At the ωB97X-D3(BJ) level, gaseous Ir(Me-amd)(C2H4) (name: (N,N'-dimethylacetamidinato)(ethylene)iridium) shows a ZPE of 5.065 eV.
According to ωB97X-D3(BJ), gaseous PtOCl2⁻ (doublet, anion of: dichlorooxoplatinum) has a ZPE of 0.112 eV.
According to ωB97X-D3(BJ), gaseous CrS3 (name: chromium trisulfide) has a ZPE of 0.108 eV.
According to ωB97X-D3(BJ), gaseous ScCl2I⁻ (doublet, anion of: dichloroiodoscandium) has a ZPE of 0.071 eV.
At the ωB97X-D3(BJ) level, gaseous SiHCl2 (name: dichlorosilyl radical) shows a ZPE of 0.307 eV.
According to ωB97X-D3(BJ), gaseous MoO(acac)2⁻ (quartet, anion of: bis(acetylacetonato)oxomolybdenum) (remark: a ground state's spin is unsure) has a ZPE of 6.147 eV.
According to ωB97X-D3(BJ), gaseous GeMe2Br⁻ (singlet, anion of: bromodimethylgermanium) has a ZPE of 1.969 eV.
At the ωB97X-D3(BJ) level, gaseous SiMe3(OiPr) (name: isopropoxytrimethylsilane) shows a ZPE of 5.738 eV.
According to ωB97X-D3(BJ), gaseous SnF(OH)⁺ (doublet, cation of: fluoro(hydroxo)tin) has a ZPE of 0.391 eV.
At the ωB97X-D3(BJ) level, gaseous Ir(EtCp)(C2H4) (name: (ethylcyclopentadienyl)(ethylene)iridium) shows a ZPE of 5.316 eV.
According to ωB97X-D3(BJ), gaseous POCl3⁻ (doublet, anion of: phosphoryl chloride) has a ZPE of 0.203 eV, a lowest normal-mode frequency (harmonic) of 83 cm-1 and a largest harmonic wavenumber of 1270 cm-1.
At the ωB97X-D3(BJ) level, gaseous AcOEt⁻ (doublet, in loosely held pieces, anion of: ethyl acetate) (remark: the ion is at best metastable) shows a ZPE of 2.967 eV.
At the ωB97X-D3(BJ) level, gaseous GaF2(NH2)⁻ (doublet, anion of: amidodifluorogallium) shows a ZPE of 0.762 eV, a lowest normal-mode frequency (harmonic) of 29 cm-1 and a largest harmonic wavenumber of 3595 cm-1.
According to ωB97X-D3(BJ), gaseous PbCl (name: lead monochloride) has a ZPE of 0.020 eV and an ω_harm of 327 cm-1.
According to ωB97X-D3(BJ), gaseous Ir(hfac)(C2H4)2 (name: bis(ethylene)(hexafluoroacetylacetonato)iridium) has a ZPE of 4.886 eV.
At the ωB97X-D3(BJ) level, gaseous IrCp(thf)⁻ (quartet, in loosely held pieces, anion of: (cyclopentadienyl)(tetrahydrofuran)iridium) (remark: a ground state's spin is unsure) shows a ZPE of 5.469 eV.
At the ωB97X-D3(BJ) level, gaseous InCl(OiPr)⁺ (singlet, cation of: chloro(isopropoxo)indium) (remark: the ion is at best metastable) shows a ZPE of 2.700 eV.
At the ωB97X-D3(BJ) level, gaseous TaI4⁺ (singlet, cation of: tantalum tetraiodide) shows a ZPE of 0.083 eV, a lowest normal-mode frequency (harmonic) of 57 cm-1 and a largest harmonic wavenumber of 276 cm-1.
At the ωB97X-D3(BJ) level, gaseous SiMe3(NiPr2) (name: (diisopropylamino)trimethylsilane) shows a ZPE of 8.410 eV.
At the ωB97X-D3(BJ) level, gaseous SiF(OH) (name: fluoro(hydroxo)silicon) shows a ZPE of 0.446 eV.
According to ωB97X-D3(BJ), gaseous c-C4H2F6 (name: 1,1,2,2,3,3-hexafluorocyclobutane) has a ZPE of 1.743 eV.
At the ωB97X-D3(BJ) level, gaseous Cl2O⁺ (doublet, cation of: dichlorine monoxide) shows a ZPE of 0.112 eV.
According to ωB97X-D3(BJ), gaseous B(SMe)3⁺ (doublet, cation of: tris(methanethiolato)borane) has a ZPE of 3.315 eV.
At the ωB97X-D3(BJ) level, gaseous SO2Cl2 (name: sulfuryl chloride) shows a ZPE of 0.349 eV, a lowest normal-mode frequency (harmonic) of 216 cm-1 and a largest harmonic wavenumber of 1487 cm-1.
At the ωB97X-D3(BJ) level, gaseous ZrEt4⁻ (doublet, anion of: tetraethylzirconium) shows a ZPE of 6.800 eV.
According to ωB97X-D3(BJ), gaseous Zr(NMe2)4⁺ (doublet, cation of: tetrakis(dimethylamido)zirconium (TDMAZ)) has a ZPE of 8.925 eV.
At the ωB97X-D3(BJ) level, gaseous iPrCp (name: isopropylcyclopentadienyl radical) shows a ZPE of 4.501 eV.
At the ωB97X-D3(BJ) level, gaseous RuCl4 (name: ruthenium tetrachloride) (remark: a ground state's spin is unsure) shows a ZPE of 0.141 eV, a lowest normal-mode frequency (harmonic) of 95 cm-1 and a largest harmonic wavenumber of 455 cm-1.
According to ωB97X-D3(BJ), gaseous GeMe2(SiH3)⁺ (singlet, cation of: dimethyl(silyl)germanium) has a ZPE of 2.663 eV.
At the ωB97X-D3(BJ) level, gaseous RuMeF (name: fluoro(methyl)ruthenium) shows a ZPE of 0.973 eV, a lowest normal-mode frequency (harmonic) of 29 cm-1 and a largest harmonic wavenumber of 3108 cm-1.
At the ωB97X-D3(BJ) level, gaseous MoEtCl⁻ (sextet, rearranged, anion of: chloro(ethyl)molybdenum) shows a ZPE of 1.721 eV.
According to ωB97X-D3(BJ), gaseous PF5⁺ (doublet, in loosely held pieces, cation of: phosphorus pentafluoride) has a ZPE of 0.407 eV, a lowest normal-mode frequency (harmonic) of 28 cm-1 and a largest harmonic wavenumber of 1182 cm-1.